| crystal | symmetry | functional | lowest Γ-point phonon frequency excluding acoustic modes (imaginary reported as negative) [cm^-1] |
|---|---|---|---|
| trigonal Zn$_{4}$SnSiO$_{8}$ | No. 156 | rigid-ion Morse (force field) | -79.70 |